Computed values

compound & symmetry & theory & remark & ΔH_f [eV atom⁻¹] & measured \\
\hline
ZrNiCu & I4mm & MACE-MPA-0 (machine-learned potential) & - & -0.31 & - \\
Ti3S3Se2Te & R3 & r2SCAN+D3(BJ) & - & -1.37 & - \\
Y2Ti2SiGe & Imma & PBEsol & - & -0.74 & - \\
ZrMoGe₂Sb₂ & P4mm & HSE06 & - & -0.37 & - \\
Hg₂Cu₃S₃Te₂ & R3m & MACE-MPA-0 (machine-learned potential) & - & -0.08 & - \\
WVO₄ & Imm2 & PBEsol & - & -2.02 & - \\
TiCuAl₂ & P4mm & OFR2 & - & -0.20 & - \\
PtNi₃ & R3̄m & PET-OMat-S (machine-learned potential) & - & 0.02 & - \\
Be₄ZnS₅ & R3m & SevenNet-l3i5+D3(BJ) (machine-learned potential) & - & -1.07 & - \\
ScTlGeF₆ & P312 & PET-MAD-S 1.6 (machine-learned potential) & - & -2.98 & - \\
Nb₂Mo₂CN₃ & P3m1 & PBEsol & - & -0.78 & - \\
CsAuZnTe2 & Cmme & PBEsol & - & -0.54 & - \\
NiFe5 & P2/m & LDA & doubtful: it includes the strain energy of another functional's geometry & 0.16 & - \\
YCu₄Al₂ & I4/mmm & r2SCAN & - & -0.37 & - \\
YZr₂N₃ & P3̄m1 & PBEsol & - & -1.93 & - \\
InAl₃Sb₂As₂ & Amm2 & SevenNet-0 (machine-learned potential) & - & -0.28 & - \\
CsNa₂As & R3m & MS-B86bl & - & -0.35 & - \\
hexagonal NbSi₂ & - & rVV10 & - & -0.41 & formation enthalpy = -138 kJ/mol (298 K) \\
Li2Ge & Cmcm & r2SCAN & - & -0.33 & - \\
HgPbSn₂Te₄ & P2/m & r2SCAN & - & -0.26 & - \\
KAuS₂ & P4/mbm & optB88-vdW & - & -0.74 & - \\
La₂AgSn & Fm3̄m & r2SCAN & - & -0.60 & - \\
TiVNi₆ & Cmmm & PBEsol & - & -0.36 & - \\
BaZrAs₂ & P6₃/mmc & PBEsol & - & -1.14 & - \\